compound; symmetry; case; theory; remark; result
HfTaGa; Ima2; -; DFT-LDA; -; density of states within about 0.4 eV of the Fermi level 0.517 states/eV per atom
Hf4VC5; R-3m; neutral V-on-Hf antisite (site 2 of 2), 30-atom cell; GGA-PBEsol; -; density of states within about 0.4 eV of the Fermi level 0.294 states/eV per atom
Ti8C3N2; #12; -; r²SCAN; -; density of states within about 0.4 eV of the Fermi level 0.462 states/eV per atom
MgIn12Sn3; #123; V_Sn (q = 0) (site 1 of 2), simulation box of 32 atoms; mBEEF; -; density of states within about 0.4 eV of the Fermi level 0.424 states/eV per atom
La9ScSn2; #123; Al_Sn, 1 in every 4 substituted; GGA-PBEsol; -; density of states within about 0.4 eV of the Fermi level 1.272 states/eV per atom
In3NAsSb; #44; S_N, 1 in every 5 substituted; DFT-LDA; -; density of states within about 0.4 eV of the Fermi level 0.176 states/eV per atom
parkerite-type Ni3Bi2Se2; -; -; GGA-PBEsol; -; density of states within about 0.4 eV of the Fermi level 0.396 states/eV per atom
ordered NbNiGe0.5Si0.5; #26; -; GGA-PBEsol; -; "density of states within about 0.4 eV of the Fermi level 0.619 states/eV per atom; shear modulus (Hill average) 92.27 GPa; Young's modulus (Hill average) 242.3 GPa; Poisson's ratio (Hill average) 0.313; longitudinal speed of sound in a polycrystal 6.415 km/s; transverse speed of sound in a polycrystal 3.348 km/s"
Ti6PdSn; #200; Ti_Sn (q = 0), simulation box of 32 atoms; HSE; -; density of states within about 0.4 eV of the Fermi level 0.907 states/eV per atom
Ca3Pt3Cu; #63; V_Cu (q = 0), simulation box of 42 atoms; HSE; -; density of states within about 0.4 eV of the Fermi level 0.302 states/eV per atom
NbRu6Al5; #12; Pb_Al (site 3 of 3), 1 in every 10 substituted; HSEsol; -; density of states within about 0.4 eV of the Fermi level 0.379 states/eV per atom
Ti4AlSiN2; #187; -; HISS; -; density of states within about 0.4 eV of the Fermi level 0.329 states/eV per atom
Pd5In2Ge; #55; -; r2SCAN+SOC; -; density of states within about 0.4 eV of the Fermi level 0.344 states/eV per atom
SbAs; #44; -; HLE17; doubtful; density of states within about 0.4 eV of the Fermi level 0.109 states/eV per atom
Co2Pt3NiCuAu; P-1; -; r²SCAN; -; "density of states within about 0.4 eV of the Fermi level 0.713 states/eV per atom; spin polarisation near the Fermi level -53.73 %; largest spin moment on one atom 2.140 μB"
NiAs-type SnCu; P63/mmc; In substituting for Sn, 25% In; LAK; -; density of states within about 0.4 eV of the Fermi level 0.281 states/eV per atom
Pt9In2Bi; #123; Pt_In (q = 0), simulation box of 24 atoms; mBEEF; -; density of states within about 0.4 eV of the Fermi level 0.787 states/eV per atom
AlB2-type TaB2; -; -; HSE; -; density of states within about 0.4 eV of the Fermi level 0.270 states/eV per atom
W2CoRuCu3Ni; #12; -; HSEsol; -; "density of states within about 0.4 eV of the Fermi level 0.396 states/eV per atom; spin polarisation near the Fermi level -4.04 %; largest spin moment on one atom 2.193 μB"
AgSn2; #139; V_Sn (q = 0), simulation box of 27 atoms; DFT-LDA; -; density of states within about 0.4 eV of the Fermi level 0.410 states/eV per atom
Ti6CN; #163; N_i (q = 0), simulation box of 48 atoms; SG4; -; density of states within about 0.4 eV of the Fermi level 0.923 states/eV per atom
TaWMo5; #107; Ta_Mo (q = 0) (site 5 of 5), simulation box of 35 atoms; r²SCAN; -; density of states within about 0.4 eV of the Fermi level 0.448 states/eV per atom
cubic perovskite BaMoO3; -; Se_Mo, 1 in every 8 substituted; r²SCAN; -; density of states within about 0.4 eV of the Fermi level 0.365 states/eV per atom
MoMnFeAl; #99; -; HSE; -; density of states within about 0.4 eV of the Fermi level 0.224 states/eV per atom